crystal & system & method & remark & result \\
\hline
3C-SiC & boron substitutional on carbon complexed with a boron substitutional on carbon, most stable geometry for each charge state & DD-r²SCAN & not checked against measurements & relaxation volume (charge +1, Fermi level at the valence band top) 8.6 Å³; relaxation volume (charge +1, Fermi level at the conduction band bottom) 8.3 Å³; slope of the formation energy with tensile biaxial strain in the (001) plane (charge +1, Fermi level at the valence band top, minimum over orientations) -214 meV/%; slope of the formation energy with tensile biaxial strain in the (001) plane (charge +1, Fermi level at the valence band top, maximum over orientations) -79 meV/%; slope of the formation energy with tensile strain under uniaxial stress along [110] (charge +1, Fermi level at the valence band top, minimum over orientations) -163 meV/%; slope of the formation energy with tensile strain under uniaxial stress along [110] (charge +1, Fermi level at the valence band top, maximum over orientations) 79 meV/% \\
substitutional P at the Sc site 2.6 Å below the Al/Sc-terminated Al$_{3}$Sc(111) surface & relaxed P position: off-site & r²SCAN+rVV10 on rescaled rev-vdW-DF2 geometries & the same calculation in rev-vdW-DF2 missed its lab check on pure metals & substitution energy (P taken from gaseous PH3 minus 3/2 H2, Sc returned to solid Sc) 2.28 eV; segregation energy (from the like site 4.9 Å deep, negative if this site is favored) -0.62 eV \\